Simulation summary

With DFT-PBEsol, we obtain for Mg7Se5Te2 (space group R3m) (ε = +2% along [11-20], all other strain components zero) an effective mass of electrons of 0.18 m₀.

With DFT-r2SCAN, we obtain for In2GaAlP4 (space group R3m) (-0.8% biaxial strain in the (0001) plane) an effective mass of electrons of 0.14 m₀.

Calculations on Li2AuTaSe2S2 (space group Fmm2) (at the lattice parameters of Li2AgTaSe2S2) with DFT-HSE06 yield an effective mass of electrons of 0.39 m₀.

Calculations on Rb6OSe2 (space group P-3m1) with MS2 yield an effective mass of electrons of 0.32 m₀.

With r2SCAN+D3(BJ), we obtain for NaC9H7O7 (space group P-1) (-0.5% uniaxial strain along [001]) (remark: doubtful) an effective mass of electrons of 8.79 m₀.

With PBEsol+D3(BJ), we obtain for CaS2C2O6H6 (space group R-3) an effective mass of electrons of 0.80 m₀.

With DFT-PBEsol, we obtain for cubic KTO (+1% equibiaxial strain in (110)) an effective mass of electrons of 0.39 m₀. As measured, unstrained KTaO3 (perovskite, Pm-3m) has an electron mass of 0.8 m_e (density-of-states, Seebeck coefficient).

Calculations on C6H14N8NiO2 (space group P21/c) (P = 4 GPa) with rVV10 yield an effective mass of electrons of 1.69 m₀.

Calculations on C12H9NOS2 (space group P21/c) (P = 1 GPa) with DFT (LDA) (remark: doubtful: the result may have an error that comes from the set-up or the analysis) yield an effective mass of electrons of 4.31 m₀.

Calculations on K4Cd4As2BiSb (space group I4mm) with DFT-HSE06 yield an effective mass of electrons of 0.08 m₀.

Calculations on rhombohedral perovskite potassium niobate (+2.25% [11-20]/[1-100] shear strain) with DFT (LDA) yield an effective mass of electrons of 0.39 m₀.

With rVV10, we obtain for C2H5N3O3 (space group Cc) (at 4 GPa) (remark: doubtful) an effective mass of electrons of 2.31 m₀.